DFT-r2SCAN gives a Ga atom (bonded to 4 O; 3.58 Å from the defect) at an O vacancy (charge 0; the missing O was bonded to 2 Ga and 1 Zn; nearest metals Ga at 1.5 Å, Ga at 1.6 Å, Zn at 2.3 Å, Zn at 3.3 Å and Ga at 3.6 Å) in amorphous Ga-Zn oxide (Ga:Zn = 1:1) (remark: not checked against measurements; a learned potential made the glass; with the core hole its sign may differ) an initial-state contribution to the Ga 1s binding energy shift from the average over Ga atoms in the defect-free film of 0.06 eV and an initial-state contribution to the Ga 1s binding energy shift, referenced to the same atom with no defect present of -0.14 eV. DFT-r2SCAN predicts that a Ga atom (bonded to 4 O; 3.87 Å from the defect) at an O vacancy holding two H (charge +2; as one H on metal and a hydroxyl; the missing O was bonded to 2 Ga and 1 Zn; nearest metals Ga at 1.8 Å, Ga at 1.9 Å, Zn at 3.2 Å, Ga at 3.4 Å and Ga at 3.5 Å) in amorphous Ga-Zn oxide (Ga:Zn = 2:1) (remark: not checked against measurements; a learned potential made the glass; without the cell's charged background, about 0.2 eV higher per unit of positive charge; with the core hole its sign may differ) has an initial-state contribution to the Ga 1s binding energy shift from the average over Ga atoms in the defect-free film of 0.34 eV and an initial-state contribution to the Ga 1s binding energy shift, referenced to the same atom with no defect present of 0.14 eV. DFT-r2SCAN predicts that a Ga atom (bonded to 5 O; to 4 O without the defect; 3.70 Å from the defect) at an O vacancy (charge +2; the missing O was bonded to 2 Ga and 1 Zn; nearest metals Zn at 2.2 Å, Ga at 2.4 Å, Ga at 2.9 Å, Zn at 3.3 Å and Ga at 3.3 Å) in amorphous gallium zinc oxide with an atomic Ga:Zn ratio of 5:1 (remark: not checked against measurements; a learned potential made the glass; includes a lasting rearrangement of the glass; without the cell's charged background, about 0.2 eV higher per unit of positive charge; with the core hole its sign may differ) has an initial-state contribution to the Ga 1s binding energy shift from the average over Ga atoms in the defect-free film of -0.30 eV and an initial-state contribution to the Ga 1s binding energy shift, referenced to the same atom with no defect present of 0.03 eV. DFT-r2SCAN gives a Ga atom (bonded to 4 O; 2.84 Å from the defect) at an O vacancy holding one H (charge -1; as H on metal; the missing O was bonded to 1 In and 2 Ga; nearest metals Ga at 1.3 Å, Ga at 1.8 Å, In at 2.4 Å, Ga at 3.1 Å and Ga at 3.6 Å) in amorphous indium gallium oxide with an atomic In:Ga ratio of 1:5 (remark: not checked against measurements; a learned potential made the glass; the structure isn't a minimum in HSE06; it may ionize in a larger cell; metals trap two of the electrons, and in HSE06 such forms are almost never as stable as charge +1; without the cell's charged background, about 0.2 eV higher per unit of positive charge; with the core hole its sign may differ) an initial-state contribution to the Ga 1s binding energy shift from the average over Ga atoms in the defect-free film of -0.39 eV and an initial-state contribution to the Ga 1s binding energy shift, referenced to the same atom with no defect present of -0.17 eV.